First-principles data

[RPBE] one Zn atom adsorbed on O-covered TiN(111) (1 ML O at the positions of the next N plane) (remark: the same calculation in r2SCAN+rVV10 missed its lab check on metal adatoms; an idealized termination): adsorption energy from the free atom (negative if bound) = -0.014 eV
[PBEsol] a-HfO₂ terminated by OH at an areal density of 6.7 nm⁻², band of the bend of OH bonded to two Hf (the 3rd highest in wavenumber of 6 such; one mode per cell) at the reacting site before the step O-H* + O-HfCl3* → (O)2HfCl2* + HCl (earlier: HfCl4 binds at O-H and loses Cl as HCl), 1.2 nm² cell (remark: not checked against measurements; one small patch, and a learned potential made the glass): infrared intensity (per cell, field normal to the surface) = 9.9 km/mol
[r2SCAN+rVV10] trimethylsilylated α-cristobalite SiO₂(101) (2.4 OSiMe3/nm², 2.4 OH/nm²), surface O atom (bonded to H and Si, and to Al of the adsorbate; 3.4 Å below the adsorbate-free surface's top heavy atom) beside intact adsorbed AlMeCl2, coverage 0.61 per nm² (remark: one of several forms of this termination): bond length O-H = 0.97 Å, bond length O-Si = 1.70 Å, bond length O-Al (to the adsorbate) = 1.92 Å
[RPBE//rev-vdW-DF2] SiH3SiH2SiH2 adsorbed on Ni/Si-terminated NiSi(111) precovered with 1.3 iPr-amd per nm², 1.54 nm² cell, iPr-amd: N,N'-diisopropylacetamidinate (remark: the same calculation in rev-vdW-DF2 missed its lab check on clean surfaces; the clean surface's cell may differ in width): change in adsorption energy from the clean surface (positive if weaker) = 0.94 eV
[harmonic transition-state theory on rev-vdW-DF2] SiH₂I₂* dissociation to SiHI₂* + H* on the (112) face of Si-terminated tetragonal MoSi₂ carrying 4.0 N(CH₃)₂ per nm², 1.24 nm² cell (remark: this method missed its lab check on clean surfaces' barriers; the surface itself rearranges): log10 of the backward rate constant in s⁻¹ (300 °C, per site at unit coverages) = 4.0
[HSE06] vacant O site in amorphous In–Ga–Sn oxide (In:Ga:Sn = 4:1:1), mean over 3 sites with 2 In + 1 Sn around the O site (remark: a learned potential made the glass; not checked against measurements; the RPA puts such levels lower in energy; leaves out sites that trap nothing; some of its traps are shallow in r2SCAN, and may ionise in a larger cell): transition level below conduction band (+2/0) = -0.28 eV, transition level below conduction band (+2/0, after any downhill hop at each charge) = -0.56 eV, transition level below conduction band (+2/0, with both charges kept at one site) = -0.25 eV
[rev-vdW-DF2 on r2SCAN+rVV10 geometries] Zr₂Al₂O₇ (amorphous), reaction Al-O + HCl → Al-Cl + H-O of one molecule with one Al-O bond, at one 2.08 Å bond picked as typical, with the attacked Al bonded to 5 O, and the leaving O to 2 Al and 2 Zr at angles of 91°, 94° and 109° to the bond (remark: the same calculation in r2SCAN+rVV10 missed its lab check on reaction energies; a learned potential made the glass; other bonds change too; the search is unsure in glasses with a metal; the molecule falls apart with no barrier): reaction energy (from the free gas and the empty glass, negative if favourable) = 1.99 eV
[HSE06] anatase TiO₂, Ti-site Al, net spin 1 μB at charge 0 and 0 μB at charge -1 (remark: the same atoms are lower as another defect; such energies were too low in their lab check): vertical emission energy if radiative (electron capture at charge 0) = 1.33 eV
[rev-vdW-DF2] reaction CO* → C* + O* on Al-terminated D023-ZrAl3(110) (remark: this method missed its lab check; no saddle was found on the path): energy of the proposed path's top above the adsorbed reactant = 0.36 eV, energy of the proposed path's top relative to the gas-phase reactant = -0.73 eV
[ωB97M-V//ωB97X-D3(BJ)] gas-phase oxidative addition NbCp(CO)3 + SiH2Cl2 → Nb(SiH2Cl)CpCl(CO)3: Eckart tunneling factor at the highest transition state (100 °C) = 1, Eckart tunneling factor at the highest transition state (200 °C) = 1, Eckart tunneling factor at the highest transition state (300 °C) = 1, Eckart tunneling factor at the highest transition state (400 °C) = 1
[ωB97M-V/SMD//B3LYP-D4] aqueous-phase Si–N bond breaking by H₃PO₄ in silicon nitride modeled by the Si(OH)₃-NHSi(NH₂)₃ cluster, 3 further explicit waters, etchant at 1 mol/L, associative path (remark: this method missed its lab check): electronic energy of the reactant complex relative to the separated reactants = -97.0 kJ/mol, electronic energy of the first transition state relative to the separated reactants (Si-O forms) = -40.0 kJ/mol, electronic energy of the intermediate relative to the separated reactants (adduct) = -89.2 kJ/mol, electronic energy of the second transition state relative to the separated reactants (Si-N breaks) = -83.8 kJ/mol, electronic energy of the product complex relative to the separated reactants = -126.6 kJ/mol
[rev-vdW-DF2] gaseous LiC11H25N2Si, the monomer of Li2(C11H25N2Si)2 (C11H25N2Si has SMILES CC(C)[N-][Si](C)(C)CN1CCCCC1), from the crystal with space group C2/c, 2 formula units per primitive cell: dipole moment = 5.52 D
[r2SCAN] indium zinc oxide (amorphous, 5 In per 1 Zn), In atom (with a share of the trapped electrons; neighbours O at 2.12, 2.13, 2.23 and 2.34 Å; nearest metal In at 2.90 Å; 1.53 Å from the defect) at an O vacancy (charge 0; the missing O was bonded to 3 In; nearest metals In at 1.5 Å, In at 1.9 Å, In at 2.7 Å, In at 2.8 Å and Zn at 2.9 Å) (remark: a learned potential made the glass): gain of s electrons in the atom's sphere (relative to the same atom without the defect) = 0.11
[HSE06 ΔSCF] film of HfO₂ on SiO₂-covered Si(001), O atom (bonded to 3 Hf at 1.96 to 2.07 Å; 1.5 Å from the defect's centre; 2.2 Å into the amorphous HfO2 from the SiO2/HfO2 interface nearest the channel's upper face) at an O vacancy (charge +2; 1.6 Å into the amorphous HfO2 from the SiO2/HfO2 interface nearest the channel's upper face) in a stack (remark: atoms' shifts narrowly missed their lab check; one small model of the interface; includes a wider rearrangement of the stack; atoms move off their sites; the defect has rebonded away from its first site; a final state kept from drawing electrons into an empty level; includes this model's interface dipole; not converged with the cell's size): core-level O 1s binding-energy shift (relative to the mean line inside the amorphous SiO2 on the channel's upper face without the defect) = -0.83 eV
[r2SCAN] amorphous oxide with a metal composition of In:Ga:Zn = 2:1:3, O atom (bonded to 2 Ga and 1 Zn at 1.88 to 1.96 Å), defect-free, quenched sample 3 (remark: such values missed their lab check; a learned potential made the glass): quadrupole coupling C_Q of ¹⁷O = 5.02 MHz, field-gradient asymmetry η = 0.32
[rev-vdW-DF2] Hf(HI)(NH)I₂(a) → Hf(NH)I₂(a) + HI(a), HfN(100), Hf/N termination (remark: freeing the products takes more than this barrier; a reactant or product has no intact minimum): Hf-I distance in the transition state (breaking bond) = 3.36 Å, magnitude of the transition state's imaginary frequency (rigid slab) = 42 cm-1, net Bader charge on the adsorbate in the transition state = -1.07 e, zero-point correction to the forward barrier = -0.01 eV
[HSE06 on r2SCAN geometries] indium gallium oxide (amorphous, 2 In per 1 Ga), In atom (bonded to 6 O; 3.31 Å from the defect) at an O vacancy holding one H (charge +1; as H on metal; the missing O was bonded to 1 In and 2 Ga; nearest metals Ga at 1.8 Å, Ga at 2.0 Å, In at 2.6 Å, In at 3.3 Å and In at 3.3 Å) (remark: such values missed their lab check, which had only other elements; a learned potential made the glass): quadrupole coupling C_Q of ¹¹⁵In = 125 MHz
[PW6B95-D3(BJ)//ωB97X-D3(BJ)] reactant complex (RC) for the ligand-exchange reaction ScCl₃ + BBr₃ → ScBrCl₂ + BBr₂Cl in the gas phase, singlet (remark: not checked against measurements): enthalpy at 298 K relative to the separated reactants = -57.3 kJ/mol
[LAK on r2SCAN geometries] amorphous oxide with a metal composition of In:Ga:Zn = 4:2:3, Ga atom (bonded to 4 O; 3.80 Å from the defect) at an O vacancy holding one H (charge -1; as H on metal; the missing O was bonded to 1 In, 1 Ga and 2 Zn; nearest metals Ga at 1.7 Å, Zn at 1.9 Å, Zn at 1.9 Å, In at 2.6 Å and Ga at 3.2 Å) (remark: such values missed their lab check; a learned potential made the glass; metals trap two of the electrons, and in HSE06 such forms are almost never as stable as charge +1): quadrupole coupling C_Q of ⁷¹Ga = 17.4 MHz
[dielectric-dependent r2SCAN hybrid on r2SCAN geometries] cadmium telluride CdTe (space group F4̄3m, cubic), interstitial Na atom at the Te-core interstitial Frank partial, Burgers vector 1/3⟨111⟩, line along ⟨110⟩, fault plane (111), lowest core structure found, one defect per 18.5 Å of line (remark: the same calculation in r2SCAN missed its lab check in Si; the clean core has a lower form, which was corrected for; includes the potential of a charged line, which depends on the cell): binding energy to the dislocation (positive if they attract, charge +1) = 0.94 eV
[optB88-vdW//rev-vdW-DF2] reaction 5 MoCl5(g) + 3/2 Si2Cl6(g) + 17 H2(g) → Mo5Si3(s) + 34 HCl(g) (remark: this method missed its lab check, putting depositions too far uphill): electronic reaction energy = 9.49 eV, reaction free energy with each gas at 1 bar (200 °C) = 2.29 eV, reaction free energy with each gas at 1 bar (300 °C) = 0.79 eV, reaction free energy with each gas at 1 bar (400 °C) = -0.68 eV
[r2SCAN] ordered Hf₀.₅Zr₀.₅O₂ (space group Pc, monoclinic), complex of a vacant O site and a vacant Zr site, on the O site with 2 Hf + 1 Zr neighbours at a mean 2.11 Å, net spin 0 μB at charge +2 and 1 μB at charge +1, in a metastable form at charge +2 (remark: a lower electronic state was found; one charge would lose its carrier to a band; such energies were too low in their lab check): vertical emission energy if radiative (electron capture at charge +2) = 3.12 eV
[r2SCAN] zincblende Ge₀.₅Si₀.₅ (space group F4̄3m, cubic), Si-site Ce: Bader charge of the Ce atom (defect charge 0) = 1.41 e
[r2SCAN+rVV10] InGaZnO₄ (amorphous), reaction In-O + HF → In-F + H-O of one molecule with one In-O bond, at one 2.15 Å bond picked as typical, with the attacked In bonded to 5 O, and the leaving O to 1 Ga, 1 Zn and 2 In at angles of 105°, 106° and 120° to the bond (remark: this method missed its lab check on reaction energies; a learned potential made the glass; other bonds change too; the search is unsure in glasses with a metal; the molecule falls apart with no barrier; the attacked bond doesn't fully break): free energy of reaction (each gas at 1 bar, 25 °C) = 0.55 eV, free energy of reaction (each gas at 1 bar, 400 °C) = 1.12 eV, free energy of reaction (each gas at 1 bar, 900 °C) = 1.86 eV